Simulation summary

Within PET-OMAD-S (machine-learned potential), Sn2Si4C3Ge3 (space group P3m1) is found to have a Voigt–Reuss–Hill shear modulus of 53.26 GPa, an aggregate Young's modulus Y (VRH) of 136.0 GPa, a stiffness matrix element C11 of 173.5 GPa, a stiffness matrix element C12 of 61.76 GPa, a stiffness matrix element C13 of 56.81 GPa and a stiffness matrix element C33 of 219.0 GPa.

In6P2Sb3As (space group Pmm2) was studied in SevenNet-l3i5 (machine-learned potential), where its Voigt–Reuss–Hill shear modulus equals 18.91 GPa, its aggregate Young's modulus Y (VRH) equals 49.59 GPa, its highest Γ-point phonon frequency of the simulation cell equals 299.6 cm⁻¹, its enthalpy of mixing ΔH_mix from the Pmm2 end members In3PAs2 and In3PSb2 equals 3.405 meV atom⁻¹, its ν (Hill average) equals 0.311 and its empirical-model Hv equals 2.856 GPa.

Within PBEsol+D3(BJ), the magnesium zinc oxide MgZnO2 (space group P-4m2) is found to have a Voigt–Reuss–Hill shear modulus of 32.26 GPa, an aggregate Young's modulus Y (VRH) of 89.68 GPa and an enthalpy of mixing ΔH_mix from the F-43m end members ZnO and MgO of -23.57 meV atom⁻¹.

Within PET-OMat-S (machine-learned potential), V12SnGeSi2 (space group Fm-3) is found to have a Voigt–Reuss–Hill shear modulus of 54.01 GPa, an aggregate Young's modulus Y (VRH) of 145.9 GPa, a highest Γ-point phonon frequency of the simulation cell of 326.9 cm⁻¹, an enthalpy of mixing ΔH_mix from the Pm-3 end members V6GeSi and V6SnSi of -4.631 meV atom⁻¹, a ν (Hill average) of 0.351 and a polycrystalline longitudinal sound velocity of 6.018 km/s.